Calculated properties

* TiCuSn [P63mc], (10-12) surface: r2SCAN+rVV10 surface energy 1.54 J/m2
* Ta4 W1(100) surface [I4/m, no. 87]: PBEsol surface energy 2.99 J/m2
* TaMo4 [I4/mmm], (215) surface: r2SCAN surface energy 3.21 J/m2
* Ta2Fe3Ge [R-3m], (10-14) surface: r2SCAN surface energy 2.67 J/m2
* Li4Sn3O8 [R-3m], (0001) surface: r2SCAN (remark: perhaps lowered by a distortion) surface energy 0.37 J/m2
* N3 Ti4 Zn1(001) surface [Cmcm, no. 63]: r2SCAN surface energy 1.64 J/m2
* As1 Cu1 S1 Si1(0001) surface [R3m, no. 160]: r2SCAN+rVV10 (remark: may be polar) surface energy 0.60 J/m2
* Cu2MgSiSeS3 [Pmn21], (110) surface: r2SCAN+rVV10 surface energy 0.49 J/m2
* RuSi2 [Cmce], (211) surface: r2SCAN surface energy 1.90 J/m2
* Zr3Si2 [P4/mbm], (100) surface: r2SCAN surface energy 2.17 J/m2
* ordered Hf$_{0.5}$Ti$_{0.5}$B$_2$(10$\bar{1}$2) surface [P6/mmm, no. 191]: r2SCAN surface energy 3.13 J/m2
* Rh12 Sn7 Sr2(21$\bar{3}$1) surface [P$\bar{6}$, no. 174]: PBEsol surface energy 1.45 J/m2
* In1 Li1 S4 Zn2(102) surface [I$\bar{4}$2m, no. 121]: r2SCAN+rVV10 surface energy 0.70 J/m2
* Rb2PdO2 [Immm], (011) surface: r2SCAN surface energy 0.45 J/m2
* Al1 Tc2(001) surface [I4/mmm, no. 139]: PBEsol surface energy 2.86 J/m2
* Ir1 O6 Sc3(21$\bar{3}$4) surface [R$\bar{3}$, no. 148]: r2SCAN surface energy 1.53 J/m2
* Cd1 Hg2 Se1 Te2(132) surface [Imm2, no. 44]: r2SCAN surface energy 0.20 J/m2
* Ba3 Lu4 O9(10$\bar{1}$7) surface [R32, no. 155]: r2SCAN surface energy 1.09 J/m2
* Ga2 In6 O8 Pt1(111) surface [Fm$\bar{3}$m, no. 225]: r2SCAN surface energy 0.67 J/m2
* As2 S6 Sn1(2$\bar{1}$$\bar{1}$6) surface [R3, no. 146]: r2SCAN+rVV10 surface energy 0.29 J/m2
* Ni1 O6 Si2 Zn1(010) surface [C2/c, no. 15]: r2SCAN+U surface energy 0.96 J/m2
* MgAg2Sn [Fm-3m], (331) surface: r2SCAN surface energy 0.52 J/m2
* Pt1 Sb1 Si1(112) surface [Pbca, no. 61]: r2SCAN surface energy 1.24 J/m2
* thortveitite (Sc$_2$Si$_2$O$_7$) [C2/m, no. 12], (20$\bar{1}$) surface: r2SCAN surface energy 1.23 J/m2